Calculated properties

Q: What does RPBE on r2SCAN+rVV10 geometries give for one In atom on free-standing monolayer 1H-MoTe2 with O in place of one Te of the upper face (remark: the same calculation in r2SCAN+rVV10 missed its lab check)?
A: The maximum binding energy over all sites, relative to the free atom (positive = bound) is 1.08 eV, the transition-state energy for penetration relative to the free atom is 2.32 eV, the energy change from an adatom on the pristine sheet to the most stable site is -0.48 eV and the transition-state energy for passing through the sheet, relative to an adatom on the pristine sheet is 2.92 eV.

Task: estimate the rev-vdW-DF2 on r2SCAN+rVV10 geometries result for single Fe atom on freestanding graphene containing a V6 pore (one missing hexagon) (remark: the same calculation in r2SCAN+rVV10 missed its lab check).
Answer: maximum binding energy over all sites, relative to the free atom (positive = bound) 6.71 eV and energy change from an adatom on the pristine sheet to the most stable site -6.17 eV